Relaxed structures from a DFT study of Cr at the coincidence interface of Ru(0001) with Si-terminated 3C-SiC(111)

They can include metastable forms and reference structures, such as a clean host or a free molecule. Learned potentials proposed many of the starting structures, and made any amorphous part.

A slab (C36CrRu83Si36, net moment 10.6 μB), relaxed in r2SCAN with the first 30 atoms held:
156
Lattice="8.1126 4.6838 0 -8.1126 4.6838 0 0 0 35.72" pbc="T T F"
Si 0.049 0.054 14.022
Si -2.673 1.611 14.022
Si 2.736 1.611 14.022
Si -5.365 3.158 14.022
Si 0.044 3.159 14.022
Si 5.453 3.158 14.022
Si -2.655 4.737 14.022
Si 2.754 4.737 14.022
Si 0.032 6.295 14.022
C 0.943 1.608 14.496
C -1.761 6.291 14.496
C 3.647 6.291 14.496
C -1.761 3.169 14.671
C 3.648 3.169 14.671
C -4.466 4.73 14.707
C 0.943 4.73 14.707
C 6.351 4.73 14.707
C 0.943 7.853 14.671
Ru -1.768 1.61 16.535
Ru -5.817 3.943 16.535
Ru -0.408 3.943 16.535
Ru 5 3.943 16.535
Ru -3.108 3.953 16.535
Ru 2.301 3.953 16.535
Ru -4.472 6.295 16.535
Ru 0.937 6.294 16.535
Ru -0.404 8.637 16.535
Ru 0.943 1.608 16.589
Ru -1.761 6.291 16.589
Ru 3.647 6.291 16.589
Si 0.041 0.045 6.496
Si -2.662 1.607 6.496
Si 2.747 1.608 6.496
Si -5.367 3.17 6.496
Si 0.041 3.17 6.496
Si 5.449 3.17 6.496
Si -2.663 4.729 6.496
Si 2.745 4.729 6.496
Si 0.042 6.291 6.496
C 0.943 1.608 7.087
C -1.761 3.169 7.092
C 3.647 3.169 7.092
C -4.466 4.73 7.093
C 0.943 4.73 7.093
C 6.351 4.73 7.093
C -1.761 6.291 7.087
C 3.647 6.291 7.087
C 0.943 7.853 7.092
Si 0.943 1.608 8.992
Si -1.761 3.169 8.998
Si 3.647 3.169 8.998
Si -4.465 4.73 8.999
Si 0.943 4.73 8.999
Si 6.351 4.73 8.999
Si -1.761 6.292 8.992
Si 3.647 6.291 8.992
Si 0.943 7.853 8.998
C -0.856 1.608 9.606
C -3.566 3.165 9.605
C 1.843 3.165 9.605
C -6.271 4.733 9.606
C -0.862 4.733 9.606
C 4.546 4.733 9.606
C -3.56 6.292 9.606
C 1.848 6.292 9.605
C -0.861 7.849 9.606
Si -0.856 1.608 11.506
Si -3.566 3.166 11.505
Si 1.843 3.166 11.505
Si -6.27 4.733 11.506
Si -0.862 4.733 11.506
Si 4.547 4.733 11.506
Si -3.56 6.292 11.506
Si 1.848 6.292 11.506
Si -0.861 7.85 11.506
C 0.032 0.034 12.114
C -2.647 1.605 12.114
C 2.761 1.605 12.114
C -5.373 3.183 12.114
C 0.036 3.183 12.114
C 5.444 3.183 12.114
C -2.672 4.718 12.114
C 2.736 4.718 12.114
C 0.057 6.289 12.114
Ru -3.104 2.396 18.618
Ru -0.419 2.392 18.616
Ru 2.304 2.396 18.616
Ru -7.167 4.72 18.616
Ru -4.465 4.731 18.621
Ru -1.758 4.719 18.619
Ru 0.943 4.731 18.621
Ru 3.65 4.719 18.619
Ru 6.352 4.731 18.621
Ru -3.123 7.077 18.618
Ru -0.4 7.08 18.618
Ru 2.285 7.077 18.618
Ru -1.759 1.607 20.744
Ru -3.113 3.95 20.746
Ru -0.409 3.949 20.745
Ru 2.294 3.949 20.744
Ru 4.999 3.95 20.747
Ru -5.818 3.951 20.745
Ru -4.465 6.291 20.744
Ru 0.944 6.291 20.746
Ru -0.409 8.635 20.744
Ru 0.943 1.608 20.77
Ru -1.761 6.291 20.758
Ru 3.647 6.292 20.758
Ru -3.111 2.389 22.888
Ru -0.412 2.39 22.89
Ru 2.298 2.39 22.89
Ru -7.17 4.727 22.89
Ru -4.466 4.73 22.903
Ru -1.762 4.728 22.888
Ru 0.943 4.73 22.903
Ru 3.647 4.728 22.888
Ru 6.351 4.73 22.902
Ru -3.115 7.073 22.888
Ru -0.407 7.073 22.888
Ru 2.293 7.073 22.888
Ru -1.761 1.607 25.022
Ru 0.944 1.608 25.035
Ru -5.816 3.95 25.022
Ru -3.113 3.95 25.032
Ru -0.408 3.951 25.022
Ru 2.296 3.95 25.022
Ru 5.001 3.95 25.032
Ru -4.465 6.291 25.022
Ru -1.761 6.292 25.024
Ru 0.944 6.292 25.032
Ru 3.648 6.292 25.024
Ru -0.409 8.634 25.022
Ru -3.114 2.39 27.161
Ru -0.397 2.385 27.155
Ru 2.288 2.384 27.155
Ru -7.167 4.743 27.155
Ru -4.469 4.736 27.168
Ru -1.761 4.734 27.161
Ru 0.946 4.724 27.168
Ru 3.653 4.735 27.161
Ru 6.362 4.736 27.168
Ru -3.106 7.075 27.161
Ru -0.407 7.07 27.161
Ru 2.299 7.071 27.161
Ru -1.778 1.616 29.207
Ru -5.811 3.933 29.208
Ru -3.111 3.951 29.207
Ru -0.421 3.964 29.208
Ru 2.313 3.965 29.208
Ru 5.003 3.952 29.207
Ru -4.442 6.299 29.208
Ru -1.758 6.293 29.212
Ru 0.947 6.292 29.207
Ru 3.65 6.293 29.213
Ru -0.411 8.613 29.208
Cr 0.947 1.609 29.319

A slab (C36CrRu84Si36, net moment 4.9 μB), relaxed in r2SCAN with the first 30 atoms held:
157
Lattice="8.1126 4.6838 0 -8.1126 4.6838 0 0 0 35.72" pbc="T T F"
Si 0.049 0.054 14.022
Si -2.673 1.611 14.022
Si 2.736 1.611 14.022
Si -5.365 3.158 14.022
Si 0.044 3.159 14.022
Si 5.453 3.158 14.022
Si -2.655 4.737 14.022
Si 2.754 4.737 14.022
Si 0.032 6.295 14.022
C 0.943 1.608 14.496
C -1.761 6.291 14.496
C 3.647 6.291 14.496
C -1.761 3.169 14.671
C 3.648 3.169 14.671
C -4.466 4.73 14.707
C 0.943 4.73 14.707
C 6.351 4.73 14.707
C 0.943 7.853 14.671
Ru -1.768 1.61 16.535
Ru -5.817 3.943 16.535
Ru -0.408 3.943 16.535
Ru 5 3.943 16.535
Ru -3.108 3.953 16.535
Ru 2.301 3.953 16.535
Ru -4.472 6.295 16.535
Ru 0.937 6.294 16.535
Ru -0.404 8.637 16.535
Ru 0.943 1.608 16.589
Ru -1.761 6.291 16.589
Ru 3.647 6.291 16.589
Cr 3.65 3.164 4.691
Si 0.041 0.046 6.501
Si -2.667 1.602 6.491
Si 2.772 1.652 6.477
Si -5.367 3.167 6.504
Si 0.049 3.172 6.491
Si 5.398 3.17 6.477
Si -2.672 4.744 6.487
Si 2.775 4.678 6.48
Si 0.046 6.29 6.504
C 0.95 1.61 7.071
C -1.764 3.174 7.065
C -4.472 4.738 7.077
C 0.955 4.728 7.079
C 6.346 4.725 7.078
C -1.764 6.301 7.071
C 3.643 6.28 7.072
C 0.943 7.853 7.089
C 3.649 3.166 7.234
Si 0.946 1.611 8.983
Si -1.762 3.171 8.981
Si -4.466 4.735 8.99
Si 0.948 4.727 8.992
Si 6.347 4.729 8.991
Si -1.764 6.295 8.983
Si 3.647 6.286 8.985
Si 0.943 7.853 8.996
Si 3.648 3.168 9.057
C -0.857 1.609 9.594
C -3.566 3.165 9.594
C 1.835 3.164 9.627
C -6.271 4.735 9.603
C -0.861 4.734 9.594
C 4.551 4.74 9.627
C -3.554 6.283 9.627
C 1.849 6.291 9.603
C -0.863 7.85 9.603
Si -0.857 1.609 11.499
Si -3.565 3.166 11.499
Si 1.836 3.165 11.514
Si -6.27 4.734 11.503
Si -0.862 4.733 11.499
Si 4.55 4.739 11.514
Si -3.556 6.285 11.514
Si 1.848 6.291 11.503
Si -0.862 7.85 11.503
C 0.031 0.035 12.113
C -2.645 1.609 12.118
C 2.762 1.605 12.119
C -5.372 3.183 12.113
C 0.032 3.184 12.118
C 5.445 3.183 12.119
C -2.67 4.713 12.118
C 2.736 4.718 12.119
C 0.057 6.289 12.113
Ru -3.105 2.395 18.617
Ru -0.421 2.392 18.618
Ru 2.303 2.395 18.617
Ru -7.168 4.718 18.618
Ru -4.466 4.73 18.621
Ru -1.76 4.718 18.618
Ru 0.942 4.73 18.621
Ru 3.649 4.718 18.618
Ru 6.35 4.73 18.621
Ru -3.125 7.076 18.618
Ru -0.401 7.079 18.617
Ru 2.283 7.076 18.618
Ru -1.763 1.606 20.745
Ru -5.821 3.948 20.746
Ru -3.116 3.948 20.745
Ru -0.413 3.948 20.746
Ru 2.292 3.948 20.745
Ru 4.996 3.948 20.746
Ru -4.467 6.29 20.745
Ru 0.941 6.29 20.745
Ru -0.412 8.632 20.745
Ru 0.94 1.606 20.76
Ru -1.764 6.29 20.76
Ru 3.644 6.29 20.76
Ru -3.114 2.387 22.89
Ru -0.416 2.388 22.89
Ru 2.294 2.387 22.89
Ru -7.174 4.724 22.89
Ru -4.47 4.728 22.896
Ru -1.766 4.724 22.89
Ru 0.939 4.728 22.896
Ru 3.642 4.724 22.89
Ru 6.347 4.728 22.896
Ru -3.121 7.071 22.89
Ru -0.41 7.071 22.89
Ru 2.288 7.071 22.89
Ru -1.766 1.606 25.027
Ru 0.938 1.605 25.026
Ru -5.823 3.946 25.027
Ru -3.117 3.946 25.027
Ru -0.414 3.946 25.027
Ru 2.291 3.946 25.027
Ru 4.994 3.946 25.027
Ru -4.47 6.29 25.027
Ru -1.766 6.288 25.026
Ru 0.938 6.29 25.027
Ru 3.642 6.288 25.026
Ru -0.413 8.63 25.027
Ru -3.117 2.386 27.163
Ru -0.412 2.386 27.163
Ru 2.291 2.385 27.163
Ru -7.173 4.728 27.163
Ru -4.469 4.728 27.166
Ru -1.765 4.728 27.163
Ru 0.94 4.728 27.166
Ru 3.643 4.728 27.163
Ru 6.348 4.728 27.166
Ru -3.117 7.07 27.163
Ru -0.413 7.069 27.163
Ru 2.292 7.07 27.163
Ru -1.765 1.606 29.209
Ru 0.939 1.605 29.211
Ru -5.822 3.947 29.209
Ru -3.117 3.946 29.209
Ru -0.413 3.947 29.209
Ru 2.292 3.946 29.209
Ru 4.995 3.947 29.209
Ru -4.469 6.29 29.209
Ru -1.765 6.289 29.211
Ru 0.94 6.29 29.209
Ru 3.643 6.289 29.211
Ru -0.412 8.63 29.209
